DFT results

Th3RuTe2 (space group C2/m), (10-1) surface by r2SCAN => surface energy 0.8 J/m²
orthorhombic MgSiN2 (space group Pna21) by r2SCAN => density 3.16 g/cm³, energy above competing phases -216 meV/atom, cohesive energy 5.36 eV/atom [experimental value: density 3140 kg/m³ (ceramic, 300 K)]